LiCaMgSiN₃ (space group C2/m, monoclinic)
functional: diffusion Monte Carlo on cohesion (with LDA's fixed nodes)
cohesive energy by diffusion Monte Carlo: 4.639 eV per atom

Si₃As₄ (space group P4̄3m, cubic)
functional: diffusion Monte Carlo on cohesion (with LDA's fixed nodes)
cohesive energy by diffusion Monte Carlo: 3.67 eV per atom

K₂CaP₂O₆ (space group C2/m, monoclinic)
functional: diffusion Monte Carlo on cohesion (with LDA's fixed nodes)
cohesive energy by diffusion Monte Carlo: 5.14 eV per atom

BaY₂Si₂O₇F₂ (space group P1̄, triclinic)
functional: diffusion Monte Carlo on cohesion (with LDA's fixed nodes)
cohesive energy by diffusion Monte Carlo: 6.62 eV per atom

Rb₂NaP (space group P6₃/mmc, hexagonal)
functional: diffusion Monte Carlo on cohesion (with LDA's fixed nodes)
cohesive energy by diffusion Monte Carlo: 1.86 eV per atom

rock-salt KBr (space group Fm-3m)
functional: diffusion Monte Carlo on cohesion (with LDA's fixed nodes)
cohesive energy by diffusion Monte Carlo: 3.19 eV per atom
experimental value: cohesive energy 142 kcal/mol, or 3.08 eV per atom (six-coordinate structure)

chondrodite (Mg₅Si₂O₈F₂)
functional: diffusion Monte Carlo on cohesion (with LDA's fixed nodes)
cohesive energy by diffusion Monte Carlo: 5.69 eV per atom

BaSrAl4O8 (space group P21)
functional: diffusion Monte Carlo on cohesion (with LDA's fixed nodes)
cohesive energy by diffusion Monte Carlo: 6.22 eV per atom

KSbP₂S₆ (space group P2₁, monoclinic)
functional: diffusion Monte Carlo on cohesion (with LDA's fixed nodes)
cohesive energy by diffusion Monte Carlo: 3.37 eV per atom

chalcopyrite MgSnAs₂
functional: diffusion Monte Carlo on cohesion (with LDA's fixed nodes)
cohesive energy by diffusion Monte Carlo: 3.10 eV per atom

X2-scandium monosilicate
functional: diffusion Monte Carlo on cohesion (with LDA's fixed nodes)
cohesive energy by diffusion Monte Carlo: 6.868 eV per atom

diyttrium tritelluride (Y₂Te₃) (space group Fddd, orthorhombic)
functional: diffusion Monte Carlo on cohesion (with LDA's fixed nodes)
cohesive energy by diffusion Monte Carlo: 4.921 eV per atom